Computed values

Ge2SiSn [P3m1]
functional: DFT (PBE)
volume: 25.8 Å³/atom

Ge3Hf3N8 [Imm2]
functional: HSE06@PBE
calculated band gap: 1.82 eV

Ge2SSe [Pmn21]
functional: DFT (LDA)
mean electron effective mass: 0.18 m_e

Al2MgO6Zr [Imm2]
functional: PW91
remark: doubtful: it includes the strain energy of another functional's geometry
formation energy: -3.01 eV/atom

AsBrZn2 [P3m1]
functional: DFT (PBEsol)
lowest optical phonon at the zone centre (negative if imaginary): 34.60 cm⁻¹

Hf4ZrSnS12, sheet
functional: HSEsol
calculated band gap: 1.51 eV

FeNi2Ti2Zr [P21/m], +2% biaxial strain in the (001) plane
functional: DFT (PBE)
calculated band gap: 0.00 eV

Ba2SrTi3O9 [Cmmm], +1% biaxial strain in the (001) plane
functional: rigid-ion Morse (force field)
energy relative to the unstrained cell: 1.674 meV/atom
mean in-plane stress, positive in tension: 2.105 GPa

PtAgCu2 [R-3m], +1.6% uniaxial strain along [0001]
functional: DFT (PBE)
remark: doubtful
energy relative to the unstrained cell: 2.060 meV/atom

InO6Sr2V [Fm-3m], +0.75% shear strain between [110] and [001]
functional: DFT (PBEsol)
calculated smallest direct gap: 1.738 eV

HgSe2Zn [P-6m2]
functional: PBE+D3(BJ)
formation energy: -0.18 eV/atom

In3GaO6 [R3], -1% biaxial strain in the (0001) plane
functional: PET-OMat-S (machine-learned potential)
volume: 12.3 Å³/atom

eta2-AlCu [C2/m], +4.5% uniaxial strain along [001]
functional: DFT (PBE)
density of states within about 0.2 eV of the Fermi level: 0.215 states/eV per atom
energy relative to the unstrained cell: 13.46 meV/atom
uniaxial stress, positive in tension: 6.586 GPa

CsLiO6Ta2 [Pmm2]
functional: DFT (PBE)
remark: doubtful
hole mass (harmonic mean over directions): 1.481 m_e

HfPtSe4 [C2/m], -1.5% biaxial strain in the (100) plane, other dimensions held
functional: r2SCAN+D3(BJ)
mean distance to the nearest neighbour: 2.557 Å
shortest distance from Se to its first shell of neighbours: 2.532 Å
longest distance from Se to its first shell of neighbours: 2.653 Å

Ga4SSe2Te [Cm]
functional: rev-vdW-DF2
lattice constant a: 10.92 Å
lattice constant b: 6.347 Å
lattice constant c: 7.721 Å
density: 5.127 g/cm³
mean distance to the nearest neighbour: 2.546 Å
β of the conventional cell: 133.8 °